Calculated properties

YNiRuGa2 [I-4m2] by r2SCAN → d_NN(Ni–Ga) 2.40 angstrom, d_NN(Ru–Ga) 2.40 angstrom, d_NN(Y–Ga) 3.18 angstrom
Bi2SnLa4Te [I-4m2, No. 119] by r²SCAN+rVV10 → resistivity–mean free path product along the worst axis 108 ×10⁻¹⁶ Ω m²
NiTiZr4 [P4/mcc, No. 124] by r2SCAN → zirconium site moment 0.09 μ_B, titanium site moment 0.17 μ_B, nickel site moment 0.18 μ_B
In2MgF4 [C2/c, No. 15] by r2SCAN → formation energy -2.7 eV/atom
ZnPtMgY [F-43m, No. 216] by r2SCAN → interband part of Im ε(ω) at a photon energy of 3 eV 9.2, interband part of Im ε(ω) at a photon energy of 5 eV 5.3
Y2PbBr2 [R-3m, No. 166] by r²SCAN+rVV10 → m_e* 0.38 m_0
Sn3Zn2Ba3 [Cmcm, No. 63] by r2SCAN → formation energy -0.6 eV/atom
C3S2Cl4 [P2_1/c, No. 14] by r²SCAN+rVV10 → E_hull 134 meV/atom, cohesive energy (E_coh) 3.91 eV/atom, theoretical density 2.06 g/cc